According to B3LYP-D4/C-PCM with 12 explicit outer waters, Hf(C₇H₄O₃)(OH)₄²⁻ (aq) (octahedral, singlet, ligand bound by 1 carboxyl O and 1 phenolic O; ligand, in any protonation state: salicylate) has a mean bond length from Hf to the ligand's phenolic O of 2.127 Å, an average Hf–O(carboxyl) bond length of 2.164 Å, an average Hf–O distance to the hydroxo ligands of 2.091 Å, a number of H-bonds donated by the solute to the outer waters of 2 and a n_HB accepted from outer-shell waters of 9.